Q: What does HISS + one-dimensional multiphonon theory with HSE06 coupling give for the complex formed by tungsten substituting for hafnium and hydrogen at an interstitial site (W_{Hf}–H_{i}) in baddeleyite-type hafnium dioxide (net spin 1 μB at charge -2 and 0 μB at charge -3) (remark: such values missed their lab check badly, and real capture can be far faster)?
A: The electron capture cross section by direct multiphonon emission at 300 K for the defect in charge state -2 is 4.2e-19 cm².

Q: What does HISS + one-dimensional multiphonon theory with HSE06 coupling give for copper at an interstitial site (Cu_{i}) in alpha-aluminium oxide (space group R-3c) (net spin 0 μB at charge +1 and 1 μB at charge 0) (remark: one charge is never the lowest (negative U); from an extrapolated curve; other routes probably dominate; such values missed their lab check badly, and real capture can be far faster)?
A: The electron capture cross section by direct multiphonon emission at 300 K for the defect in charge state +1 is 3.1e-15 cm².

Q: What does DD-r2SCAN + one-dimensional multiphonon theory with HSE06 coupling give for platinum substituting for gallium (Pt_{Ga}) in zinc-blende gallium monophosphide (space group F-43m) (net spin 1 μB at charge 0 and 0 μB at charge -1) (remark: the spin is unsure; a lower electronic state was found; from an extrapolated curve; other routes probably dominate; such values missed their lab check badly, and real capture can be far faster)?
A: The direct MPE hole capture cross section at 300 K (initial charge -1) is 9.9e-22 cm².

Task: estimate the DD-r2SCAN + one-dimensional multiphonon theory with HSE06 coupling result for copper substituting for aluminum (Cu_{Al}) in rhombohedral perovskite lanthanum aluminum oxide (net spin 1 μB at charge +1 and 2 μB at charge 0) (remark: from an extrapolated curve; such values missed their lab check badly, and real capture can be far faster).
Answer: direct MPE hole capture cross section at 300 K (initial charge 0) 6.2e-16 cm²

Task: estimate the HSE06 + one-dimensional multiphonon theory result for nitrogen at an interstitial site (N_{i}) in 3C-carborundum (space group F-43m) (net spin 0 μB at charge +1 and 1 μB at charge 0) (remark: the spin is unsure; such values missed their lab check badly, and real capture can be far faster).
Answer: direct MPE hole capture cross section at 300 K (initial charge 0) 2.7e-17 cm², direct MPE hole capture cross section at 150 K (initial charge 0) 3e-17 cm², direct MPE hole capture cross section at 450 K (initial charge 0) 3.3e-17 cm², direct multiphonon hole capture coefficient at 300 K for the defect in charge state 0 2.4e-10 cm³/s and thermal activation energy of σp near 300 K, hole capture by the defect in charge state 0 0.01 eV

Q: What does HISS + one-dimensional multiphonon theory with HSE06 coupling give for gold substituting for silicon (Au_{Si}) in zinc-blende Si0.5Ge0.5 (an ordered alloy, net spin 2 μB at charge +1 and 1 μB at charge 0) (remark: the spin is unsure; from an extrapolated curve; such values missed their lab check badly, and real capture can be far faster)?
A: The direct MPE hole capture cross section at 300 K (initial charge 0) is 2.5e-14 cm².

Q: What does HSE06 + one-dimensional multiphonon theory give for Os on Ti's site in rutile TiO2 (space group P42/mnm) (net spin 3 μB at charge +1 and 2 μB at charge 0) (remark: the carrier changes its orbital on the way; depends on the cell's size; from an extrapolated curve; other routes probably dominate; such values missed their lab check badly, and real capture can be far faster)?
A: The electron capture cross section by direct multiphonon emission at 300 K for the defect in charge state +1 is 5.3e-15 cm², the electron capture cross section by direct multiphonon emission at 150 K for the defect in charge state +1 is 7.6e-15 cm², the electron capture cross section by direct multiphonon emission at 450 K for the defect in charge state +1 is 4.3e-15 cm², the direct multiphonon rate coefficient for electron capture at T = 300 K into the defect with initial charge q = +1 is 6.6e-08 cm³/s and the Ea of the electron capture cross section around 300 K, defect initially in charge state +1 is -0.01 eV.

Q: What does r2SCAN + one-dimensional multiphonon theory with HSE06 coupling give for the complex formed by iron substituting for gallium and a nitrogen vacancy defect (Fe_{Ga}–Vac_{N}) in wurtzite gallium mononitride (net spin 4 μB at charge +2 and 5 μB at charge +1) (remark: other routes probably dominate; such values missed their lab check badly, and real capture can be far faster)?
A: The electron capture cross section by direct multiphonon emission at 300 K for the defect in charge state +2 is 2.7e-18 cm².

Q: What does r2SCAN + one-dimensional multiphonon theory with HSE06 coupling give for silicon substituting for yttrium (Si_{Y}) in bixbyite yttrium(III) oxide (on the Y site with 6 O neighbours at a mean 2.28 Å, net spin 0 μB at charge -1 and 1 μB at charge -2, in a metastable form at charge -2) (remark: it has rearranged away from the named sites; one charge would lose its carrier to a band; such values missed their lab check badly, and real capture can be far faster)?
A: The electron capture cross section by direct multiphonon emission at 300 K for the defect in charge state -1 is 2e-21 cm².

Q: What does DD-r2SCAN + one-dimensional multiphonon theory with HSE06 coupling give for phosphorus substituting for nitrogen (P_{N}) in wurtzite aluminium nitride (net spin 0 μB at charge +2 and 1 μB at charge +1, in a metastable form at charge +2) (remark: a lower electronic state was found; one vibration describes it poorly; such values missed their lab check badly, and real capture can be far faster)?
A: The direct MPE hole capture cross section at 300 K (initial charge +1) is 9.7e-17 cm².

Q: What does r2SCAN + one-dimensional multiphonon theory with HSE06 coupling give for the complex formed by zirconium substituting for silicon and a silicon vacancy defect (Zr_{Si}–Vac_{Si}) in alpha-quartz silicon(IV) oxide (net spin 1 μB at charge +1 and 0 μB at charge 0) (remark: from an extrapolated curve; such values missed their lab check badly, and real capture can be far faster)?
A: The direct MPE hole capture cross section at 300 K (initial charge 0) is 4.3e-17 cm².

Q: What does HSE06 + one-dimensional multiphonon theory give for Mn on Sn's site in rutile SnO2 (space group P42/mnm) (net spin 3 μB at charge 0 and 4 μB at charge -1) (remark: the carrier changes its orbital on the way; other routes probably dominate; such values missed their lab check badly, and real capture can be far faster)?
A: The direct MPE hole capture cross section at 300 K (initial charge -1) is 2.7e-22 cm², the direct MPE hole capture cross section at 150 K (initial charge -1) is 1.4e-22 cm², the direct MPE hole capture cross section at 450 K (initial charge -1) is 8.5e-22 cm², the direct multiphonon hole capture coefficient at 300 K for the defect in charge state -1 is 2.7e-15 cm³/s and the thermal activation energy of σp near 300 K, hole capture by the defect in charge state -1 is 0.06 eV.

Q: What does r2SCAN + one-dimensional multiphonon theory with HSE06 coupling give for Hf on In's site next to a vacancy of Ga in InGaZnO4 (space group P2/m) (with its cations ordered, on the In site with 6 O neighbours at a mean 2.19 Å, net spin 2 μB at charge 0 and 1 μB at charge -1) (remark: one charge is never the lowest (negative U); near or past the s-wave limit, so it only shows fast capture; depends on where the coupling is taken; such values missed their lab check badly, and real capture can be far faster)?
A: The direct MPE hole capture cross section at 300 K (initial charge -1) is 1.3e-13 cm².

Q: What does HSE06 + one-dimensional multiphonon theory give for Sr on Zr's site in monoclinic ZrO2 (space group P21/c) (net spin 1 μB at charge +1 and 0 μB at charge 0) (remark: the same atoms are lower as another defect; the host also self-traps holes; from an extrapolated curve; near or past the s-wave limit, so it only shows fast capture; such values missed their lab check badly, and real capture can be far faster)?
A: The direct MPE hole capture cross section at 300 K (initial charge 0) is 7.4e-15 cm², the direct MPE hole capture cross section at 150 K (initial charge 0) is 8.1e-15 cm², the direct MPE hole capture cross section at 450 K (initial charge 0) is 7e-15 cm², the direct multiphonon hole capture coefficient at 300 K for the defect in charge state 0 is 4.8e-08 cm³/s and the thermal activation energy of σp near 300 K, hole capture by the defect in charge state 0 is 0.00 eV.

Task: estimate the HISS + one-dimensional multiphonon theory with HSE06 coupling result for the complex formed by a gallium substitutional and an indium substitutional (Ga_{Ge}–In_{Ge}) in diamond-cubic germanium (net spin 0 μB at charge 0 and 1 μB at charge -1) (remark: the pair isn't bound at some charges; from an extrapolated curve; near or past the s-wave limit, so it only shows fast capture; such values missed their lab check badly, and real capture can be far faster).
Answer: direct MPE hole capture cross section at 300 K (initial charge -1) 2.3e-13 cm²

Task: estimate the HSE06 + one-dimensional multiphonon theory result for niobium substituting for cadmium (Nb_{Cd}) in sphalerite-type cadmium(II) telluride (net spin 1 μB at charge +2 and 2 μB at charge +1) (remark: other routes probably dominate; depends on where the coupling is taken; such values missed their lab check badly, and real capture can be far faster).
Answer: direct MPE hole capture cross section at 300 K (initial charge +1) 1.6e-22 cm², direct MPE hole capture cross section at 150 K (initial charge +1) 4.2e-23 cm², direct MPE hole capture cross section at 450 K (initial charge +1) 2.6e-22 cm², direct multiphonon hole capture coefficient at 300 K for the defect in charge state +1 2.2e-15 cm³/s and thermal activation energy of σp near 300 K, hole capture by the defect in charge state +1 0.04 eV

Task: estimate the HISS + one-dimensional multiphonon theory with HSE06 coupling result for the complex formed by a zinc substitutional and fluorine at an interstitial site (Zn_{Si}–F_{i}) in c-elemental silicon (net spin 1 μB at charge 0 and 0 μB at charge -1) (remark: from an extrapolated curve; other routes probably dominate; such values missed their lab check badly, and real capture can be far faster).
Answer: electron capture cross section by direct multiphonon emission at 300 K for the defect in charge state 0 6.4e-19 cm² and direct MPE hole capture cross section at 300 K (initial charge -1) 1.6e-16 cm²

Q: What does r2SCAN + one-dimensional multiphonon theory with HSE06 coupling give for an arsenic vacancy defect (Vac_{As}) in zinc-blende aluminium arsenide (space group F-43m) (net spin 0 μB at charge +1 and 1 μB at charge 0) (remark: one charge is never the lowest (negative U); the carrier changes its orbital on the way; from an extrapolated curve; such values missed their lab check badly, and real capture can be far faster)?
A: The direct MPE hole capture cross section at 300 K (initial charge 0) is 2.2e-17 cm².

Q: What does DD-r2SCAN + one-dimensional multiphonon theory with HSE06 coupling give for nickel substituting for boron (Ni_{B}) in cubic boron nitride (space group F-43m) (net spin 2 μB at charge +1 and 3 μB at charge 0) (remark: from an extrapolated curve; such values missed their lab check badly, and real capture can be far faster)?
A: The direct MPE hole capture cross section at 300 K (initial charge 0) is 1.3e-14 cm².

Q: What does r2SCAN + one-dimensional multiphonon theory with HSE06 coupling give for manganese substituting for boron (Mn_{B}) in cubic boron monoarsenide (net spin 3 μB at charge +1 and 4 μB at charge 0) (remark: may be a broken-symmetry spin state; such values missed their lab check badly, and real capture can be far faster)?
A: The direct MPE hole capture cross section at 300 K (initial charge 0) is 2.5e-14 cm².

Q: What does HSE06 + one-dimensional multiphonon theory give for nitrogen substituting for oxygen (N_{O}) in bixbyite indium sesquioxide (space group Ia-3) (net spin 0 μB at charge +5 and 1 μB at charge +4) (remark: it has rearranged away from the named sites; an unsure charge correction; the same atoms are lower as another defect; from an extrapolated curve; other routes probably dominate; depends on where the coupling is taken; such values missed their lab check badly, and real capture can be far faster)?
A: The electron capture cross section by direct multiphonon emission at 300 K for the defect in charge state +5 is 2.4e-16 cm², the electron capture cross section by direct multiphonon emission at 150 K for the defect in charge state +5 is 7.4e-17 cm², the electron capture cross section by direct multiphonon emission at 450 K for the defect in charge state +5 is 6.3e-16 cm², the direct multiphonon rate coefficient for electron capture at T = 300 K into the defect with initial charge q = +5 is 6.1e-09 cm³/s and the Ea of the electron capture cross section around 300 K, defect initially in charge state +5 is 0.06 eV.

Q: What does HSE06 + one-dimensional multiphonon theory give for the complex formed by phosphorus substituting for silicon and oxygen at an interstitial site (P_{Si}–O_{i}) in β-trisilicon tetranitride (net spin 0 μB at charge +1 and 1 μB at charge 0, in a metastable form at charge +1) (remark: it has rearranged away from the named sites; the pair isn't bound at some charges; the carrier changes its orbital on the way; one vibration describes it poorly; such values missed their lab check badly, and real capture can be far faster)?
A: The direct MPE hole capture cross section at 300 K (initial charge 0) is 1.2e-23 cm², the direct MPE hole capture cross section at 450 K (initial charge 0) is 5.9e-21 cm², the direct multiphonon hole capture coefficient at 300 K for the defect in charge state 0 is 1.4e-16 cm³/s and the thermal activation energy of σp near 300 K, hole capture by the defect in charge state 0 is 0.46 eV.

Task: estimate the HISS + one-dimensional multiphonon theory with HSE06 coupling result for the complex formed by zinc substituting for gallium and an arsenic vacancy defect (Zn_{Ga}–Vac_{As}) in zinc-blende gallium monoarsenide (space group F-43m) (net spin 0 μB at charge 0 and 1 μB at charge -1, in a metastable form at charge 0) (remark: one charge is never the lowest (negative U); such values missed their lab check badly, and real capture can be far faster).
Answer: electron capture cross section by direct multiphonon emission at 300 K for the defect in charge state 0 2.6e-15 cm²

Task: estimate the HISS + one-dimensional multiphonon theory with HSE06 coupling result for copper substituting for germanium (Cu_{Ge}) in rutile germanium oxide (net spin 4 μB at charge +1 and 3 μB at charge 0) (remark: such values missed their lab check badly, and real capture can be far faster).
Answer: direct MPE hole capture cross section at 300 K (initial charge 0) 1.9e-15 cm²

Task: estimate the r2SCAN + one-dimensional multiphonon theory with HSE06 coupling result for interstitial fluorine (F_{i}) in cubic calcium difluoride (space group Fm-3m) (net spin 1 μB at charge 0 and 0 μB at charge -1) (remark: from an extrapolated curve; near or past the s-wave limit, so it only shows fast capture; such values missed their lab check badly, and real capture can be far faster).
Answer: direct MPE hole capture cross section at 300 K (initial charge -1) 1.8e-14 cm²

Q: What does r2SCAN + one-dimensional multiphonon theory with HSE06 coupling give for niobium substituting for indium (Nb_{In}) in zinc-blende indium monophosphide (net spin 1 μB at charge +1 and 2 μB at charge 0) (remark: from an extrapolated curve; other routes probably dominate; such values missed their lab check badly, and real capture can be far faster)?
A: The direct MPE hole capture cross section at 300 K (initial charge 0) is 5.5e-21 cm².

Q: What does HSE06 + one-dimensional multiphonon theory give for the complex formed by silicon substituting for hafnium and an oxygen vacancy defect (Si_{Hf}–Vac_{O}) in ordered Hf0.5Zr0.5O2 (space group Pc) (on the O site with 2 Hf + 1 Zr neighbours at a mean 2.11 Å, net spin 0 μB at charge 0 and 1 μB at charge -1, in a metastable form at charge -1) (remark: it has rearranged away from the named sites; from an extrapolated curve; such values missed their lab check badly, and real capture can be far faster)?
A: The electron capture cross section by direct multiphonon emission at 300 K for the defect in charge state 0 is 4.3e-15 cm², the electron capture cross section by direct multiphonon emission at 150 K for the defect in charge state 0 is 6.1e-15 cm², the electron capture cross section by direct multiphonon emission at 450 K for the defect in charge state 0 is 3.4e-15 cm², the direct multiphonon rate coefficient for electron capture at T = 300 K into the defect with initial charge q = 0 is 3.7e-08 cm³/s and the Ea of the electron capture cross section around 300 K, defect initially in charge state 0 is -0.01 eV.

Task: estimate the HISS + one-dimensional multiphonon theory with HSE06 coupling result for the complex formed by a gallium vacancy defect and hydrogen at an interstitial site (Vac_{Ga}–H_{i}) in monoclinic gallia (on the Ga site with 4 O neighbours at a mean 1.84 Å, net spin 1 μB at charge -1 and 0 μB at charge -2, in a metastable form at charge -1) (remark: such values missed their lab check badly, and real capture can be far faster).
Answer: electron capture cross section by direct multiphonon emission at 300 K for the defect in charge state -1 4.1e-22 cm²

Q: What does HISS + one-dimensional multiphonon theory with HSE06 coupling give for nitrogen substituting for oxygen (N_{O}) in bixbyite scandium(III) oxide (net spin 0 μB at charge +1 and 1 μB at charge 0) (remark: a lower electronic state was found; the carrier changes its orbital on the way; one vibration describes it poorly; near or past the s-wave limit, so it only shows fast capture; such values missed their lab check badly, and real capture can be far faster)?
A: The direct MPE hole capture cross section at 300 K (initial charge 0) is 2.3e-14 cm².